First-principles data

PET-OMat-S (machine-learned potential) gives SiGe(11-20) (R3m, No. 160) (H-passivated thin film, t = 13.9 Å) an E<sub>surf</sub> with the bulk solid and H<sub>2</sub> molecules as reference states of 0.158 J/m².
RPBE predicts that R8 Ge(10-10) (H-passivated thin film, t = 3.6 Å) (remark: doubtful: it includes the strain energy of another functional's geometry) has an E<sub>surf</sub> with the bulk solid and H<sub>2</sub> molecules as reference states of 0.134 J/m².
DFT (PBE) predicts that 3C-SiC(110) (H-passivated thin film, t = 6.2 Å) has an E<sub>surf</sub> with the bulk solid and H<sub>2</sub> molecules as reference states of -0.176 J/m².
DFT (PBEsol) gives diamond cubic Si(110) (Fd-3m, No. 227) (H-passivated thin film, t = 7.7 Å) an E<sub>surf</sub> with the bulk solid and H<sub>2</sub> molecules as reference states of 0.182 J/m².
DFT (PBE) gives C(10-11) (R-3, No. 148) (H-passivated thin film, t = 10.2 Å) (remark: doubtful: it includes the strain energy of another functional's geometry) an E<sub>surf</sub> with the bulk solid and H<sub>2</sub> molecules as reference states of -1.608 J/m².
DFT-LDA predicts that SnGe(10-10) (P6<sub>3</sub>mc, No. 186) (H-passivated thin film, t = 3.7 Å) (remark: doubtful: it includes the strain energy of another functional's geometry) has an E<sub>surf</sub> with the bulk solid and H<sub>2</sub> molecules as reference states of 0.305 J/m².
DFT (PBEsol) predicts that SnSi<sub>2</sub>Ge<sub>3</sub>(11-20) (P3m1, No. 156) (H-passivated thin film, t = 6.1 Å) has an E<sub>surf</sub> with the bulk solid and H<sub>2</sub> molecules as reference states of 0.270 J/m².